Si3N4(0001) (β phase, OH: 6.0 nm⁻², NH: 6.0 nm⁻²), F atom (bonded to Mo; one of 5 alike) of intact adsorbed MoF6, surface concentration Γ = 0.67 nm⁻²
functional: r2SCAN ΔSCF on r2SCAN+rVV10 geometries
remark: its lab check passed, but had no case like this; the surface is metastable, as it has a lower form; a bond of the surface opens; less sure, as electrons probably drifted into a level that the hole pulls down
F 1s core ionization energy (relative to the vacuum level of the surface with no adsorbate, calibrated using one experimental peak): 690.10 eV

pristine AlN(10-10), C atom (in C6H16NSi; bonded to 3 H and C; C-C 1.54 Å; one of 3 alike) of reacted SiH3(NiPr2) (split into C6H16NSi (on Al and N) and H (on Al)), surface concentration Γ = 1.08 nm⁻²
functional: r2SCAN+rVV10
remark: other products may be lower
shortest C–H bond length: 1.09 angstrom
largest bonded C–H distance: 1.11 angstrom
height h above the top non-H atom of the adsorbate-free slab: 2.2 angstrom

Q³ α-cristobalite SiO2(101) surface (4.9 SiOH nm⁻²), band of the Si-O stretch of O bonded to Hf and Si (mixed with the Hf-O stretch of O bonded to Hf and Si; one mode per cell) at the reacting site before the step O-Hf(C5H5)2Cl* + H2O → O-Hf(C5H5)2(OH)* + HCl (earlier: HfCp2Cl2 binds at O-H and loses Cl as HCl), lateral cell size 1.6 nm²
functional: PBEsol
remark: not checked against measurements; rough, from few k-points
I_IR per cell (in-plane, x + y): 3.8 km/mol

CH3CH(CH3)NCHCH adsorbed on the Al-terminated NiAl(100) surface
functional: RPBE//rev-vdW-DF2
remark: the same calculation in rev-vdW-DF2 missed its lab check
ΔE_f (vs. CH4(g), NH3(g), H2(g)): 4.27 eV

vacant O site near the interface of orthorhombic-phase HfO2(100) on amorphous Al2O3, orthorhombic HfO2, 2.8 Å from interface 2, Hf CN = 4
functional: TASK
remark: one site in one model; the same calculation in HSE06 missed its lab check
ε(0/-1) − E_VBM (orthorhombic HfO2): 4.90 eV
ε(-1/-2) − E_VBM (orthorhombic HfO2): 5.38 eV

Bi on W's site in amorphous W50Si20N30, mean over sites
functional: r2SCAN
remark: a learned potential made the glass
q_Bader(Bi): 0.41 e
V_B(Bi): 20.8 Å3
on-site magnetic moment of Bi: 0 Bohr magnetons
nearest-neighbour distance from Bi: 2.49 angstrom

CHF3 adsorbate on Si(111) with a complete Si–CH3 termination layer, coverage 0.87 × 10¹⁴ cm⁻², molecular state
functional: HSE06-D3//r2SCAN+rVV10
remark: not checked against measurements
E_ads (negative for stable adsorption): -0.13 eV

amorphous InGaZnO_x (In/Ga/Zn molar ratio 3/2/1), O atom (bonded to 1 In, 1 Ga and 1 Zn; 3.33 Å from the defect) at an O vacancy holding one H (charge -1; as H on metal; the missing O was bonded to 1 In, 2 Ga and 1 Zn; nearest metals Ga at 1.8 Å, Ga at 2.2 Å, In at 2.5 Å, Ga at 3.0 Å and Zn at 3.2 Å)
functional: r2SCAN
remark: such values missed their lab check; a learned potential made the glass; it may ionize in a larger cell; metals trap two of the electrons, and in HSE06 such forms are almost never as stable as charge +1; includes a lasting rearrangement of the glass; the sign means little, as η is near 1
C_Q (e²qQ/h) of ¹⁷O: -4.56 MHz
quadrupole asymmetry parameter η: 0.97

pristine Ti(0001), Co atom (in C6H5CoO; bonded to 6 C, and to 3 Ti of the surface) of the adsorbed product of the step CoCp(CO)2 → Co(C5H5)(CO)* + CO*, surface concentration Γ = 0.84 nm⁻²
functional: PBEsol ΔSCF on r2SCAN+rVV10 geometries
remark: its lab check passed, but had no case like this; its calibration, in a metal, may not carry over; the product may have lower forms; less sure for a transition metal in a compound
Co 2p3/2 core-level binding energy relative to E_F (calibrated against one experimental peak): 778.70 eV

rock salt AlN with Mg on 4.17% of the cation sites and Ge on 4.17% of the cation sites, stress-free, one quasi-random Al44Mg2Ge2N48 cell
functional: r2SCAN
remark: not checked against measurements
unit-cell parameter a: 4.055 angstrom

initially bare rutile SnO2(110), after replacing 3.1 O per nm² by S, lateral cell area of 1.29 nm²
functional: r2SCAN+rVV10
remark: from a provisional projection; sensitive to the slab's thickness
mean ICOHP per S-Sn bond, added S with 3 Sn neighbors: -3.87 eV
average covalent bond order ICOBI between S and Sn for newly added S bonded to 3 Sn: 0.61

Al diffusion along the coincidence interface of Ru(0001) with Si-terminated 3C-SiC(111), 4:3 coincidence cell, rotation angle 30°, SiC strained by 1.4% and 1.4%
functional: RPBE
remark: the same calculation in r2SCAN missed its lab check; an idealized interface; metastable, as the host can rebuild around the defect
E(Al interstitial or interstitialcy) − E(most stable Al state there): 2.91 eV

monoclinic ZrO2 [P21/c], interstitial Zr, net spin 0 μB at charge +2 and 1 μB at charge +1
functional: r2SCAN
remark: this method missed its lab check
(2+/+) thermodynamic transition level above the valence band edge: 3.22 eV
(2+/+) thermodynamic transition level below the conduction band edge: 0.93 eV

β-Ga2O3, rhodium substituting for gallium, Ga sublattice position coordinated by 6 O atoms, mean separation 2.00 Å, total spin magnetization 1 μB (charge state +1), 0 μB (charge state 0)
functional: r2SCAN
remark: such barriers missed their lab check, and real ones can be far lower
E_b,n (classical, CC diagram, q = +1 before capture): 0.64 eV
activation barrier for capture of an electron at charge +1, Marcus model: 0.68 eV

Si2Cl6 at the clean hexagonal La2O3(0001) surface, coverage 0.83 × 10¹⁴ cm⁻², molecular state
functional: r2SCAN+rVV10
remark: at best metastable, as a reacted form is lower in r2SCAN+rVV10
shortest Cl-La bond length between adsorbate and surface: 2.95 angstrom
shortest Si-O bond length between adsorbate and surface: 1.66 angstrom
maximum change in Si–Cl bond length upon adsorption: 0.183 angstrom
largest-magnitude change in Si-Si bond length on adsorption (signed): 0.040 angstrom

InF3(01-12) surface, ligand transfer F* + Si(CH3)3(NMe2) → NMe2* + SiF(CH3)3, which hands NMe2 to a top In atom (originally bonded to 6 F), lateral cell area of 1.17 nm²
functional: RPBE//r2SCAN+rVV10
remark: not checked against measurements
energy of adsorption before the reaction step (negative if bound): 0.48 eV
overall reaction energy, separated reactants to separated products: -0.39 eV
energy of the adsorbed products relative to the separated reactants, before desorption: 0.29 eV

m-HfO2, copper–aluminum defect pair (Cu(i)–Al(Hf)), charge -1, spin 1/2, about C1 symmetry, nucleus: Cu with 2 O at 1.92 to 1.95 Å, 1 Al at 2.53 Å and 3 Hf at 2.60 to 2.84 Å, part of the defect and with the most spin
functional: r2SCAN on HSE06 geometries
remark: transition-metal guests' couplings missed their lab check; this charge is never the stable one
isotropic hyperfine coupling constant a_iso for ⁶³Cu: 1902 MHz
⁶³Cu anisotropic hyperfine constant b (A∥ = a + 2b): 52.0 MHz

adsorbate-free θ-phase TaN(0001) with Ta as the top layer, ordered monolayer of the phosphonic acid C18H39O3P (R-PO(OH)2 → RPO3H* + ½ H2, R = octadecyl), surface density 4.48 molecules per nm², 1 in each cell
functional: optB88-vdW on rev-vdW-DF2 geometries
remark: not checked against measurements; noisy by about 0.05 eV
bare-surface work function Φ_0: 5.27 eV

bare (10-10) facet of hexagonal wurtzite ZnO, surface Zn atom (bonded to 3 O, and to F of the adsorbate; 1.0 Å below the adsorbate-free surface's top heavy atom; Zn-O 1.86 to 1.96 Å, Zn-adsorbate F 2.01 Å; one of 3 alike) beside the adsorbed product of the step WF5* → WF4* + F* (earlier: WF6 dissociates at its bond to F), surface concentration Γ = 0.75 nm⁻²
functional: HSE06 ΔSCF on r2SCAN+rVV10 geometries
remark: its lab check passed, but had no case like this; the product may have lower forms
Zn 2p3/2 relative binding energy (substrate line set to zero): 0.19 eV

the reaction SiH(CH3)3* → Si(CH3)3* + H* on Mo(110) precovered with 8.0 Cl per nm², 1.12 nm² cell
functional: rev-vdW-DF2
remark: the layer rearranges into a higher form than its reference, and a lower one may exist
breaking Si-H bond distance at the TS: 1.89 angstrom
ν‡ (magnitude of the imaginary frequency, fixed slab): 313 1/cm
total net Bader charge of the adsorbed species in the TS geometry: -0.13 e
ΔE_ZPE‡ for the forward reaction: -0.05 eV

amorphous Zn2SiO4, reaction Zn-O + CH3OH → Zn-OCH3 + H-O of one molecule with one Zn-O bond, at one 1.94 Å bond picked for a low transition state, with the attacked Zn bonded to 4 O, and the leaving O to 1 Si and 2 Zn at angles of 91° and 164° to the bond
functional: transition-state theory on r2SCAN+rVV10
remark: not checked against measurements; a learned potential made the glass; other bonds change too; the search is unsure in glasses with a metal; includes the molecule's move from another atom, where it may react more easily; rough, as the saddle's unstable mode wasn't resolved; the attacked bond doesn't fully break; no tunnelling or back reaction
log10 of the first-order rate constant in s⁻¹ at 400 °C for a molecule adjacent to the bond: 9.3
log10 of the first-order rate constant in s⁻¹ at 900 °C for a molecule adjacent to the bond: 10.6

Fe_2 on ML 1T-HfS2, most stable structure located, not reacted with the substrate
functional: r2SCAN+rVV10
remark: this method missed its lab check; rests on an intact structure that is metastable against reacting with the surface
energy gain per atom on clustering of isolated adatoms (positive if clustering is favorable): -0.53 eV
energy cost of splitting off one atom as an isolated adatom: -1.06 eV
formation energy per atom relative to the bulk metal: 1.80 eV
per-atom atomization energy of the supported cluster, to free atoms and the bare surface: 3.08 eV

a bilayer of GaSe-type GaInSe2 (Se-Ga-In-Se from the bottom) on SnSe2 in AbC AccA stacking, sites lettered from the bottom, anions in capitals, strained to a common lattice
functional: rev-vdW-DF2 with spin-orbit coupling
remark: not checked against measurements
calculated band gap: 0.46 eV

Sc-doped monoclinic HfO2 (P21/c) with Sc on 6.25% of cation sites and charge-compensating vacancies on 1.56% of O sites, coherent with the (001) plane of the polar phase at +3% biaxial strain, in its own most stable orientation, one SQS supercell (Hf30Sc2O63)
functional: HSE06 on r2SCAN+rVV10 geometries
remark: not checked against measurements
relative energy with respect to the ferroelectric Pca2_1 film: -126.3 meV per formula unit